transition-state theory on rev-vdW-DF2//r2SCAN+rVV10 (no better than guessing on published processes) predicts that the initial uptake of (2,4-dimethylpentadienyl)(ethylcyclopentadienyl)ruthenium after the inhibitor bis(dimethylamino)dimethylsilane (100 Pa; a full layer wherever it stays) on bare TiN(100) against amorphous SiO2 terminated by 4.1 OH per nm² (P_prec = 10 Pa) (remark: this method missed its lab check on sticking probabilities; first steps on ideal surfaces, not a film's selectivity; one patch of a glass that a learned potential made; the limits are for a further step that takes 1 s or no time; the slab has a lower form; this approach missed its lab check on selectivity; uptake on SiO2 is rough; uptake on TiN(100) may be too low) has a lower limit of log10 of the uptake rate on TiN(100) over that on SiO2 (150 °C) of 9.6, a lower limit of log10 of the uptake rate on TiN(100) over that on SiO2 (250 °C) of 5.1, a upper limit of log10 of the uptake rate on TiN(100) over that on SiO2 (150 °C) of 12.9 and a upper limit of log10 of the uptake rate on TiN(100) over that on SiO2 (250 °C) of 9.2.